First-principles data

| compound | space group | system | theory | result |
|---|---|---|---|---|
| Mg0.629Cd0.371Se | F-43m, No. 216 | randomly mixed alloy | r2SCAN+rVV10 | ΔHf -1.18 eV per atom |
| Nd5Ga3 | I4/mcm, No. 140 | (110) slab, outermost layer a half layer of Ga, subsurface 2 Nd | r2SCAN | electron work function 3.36 eV |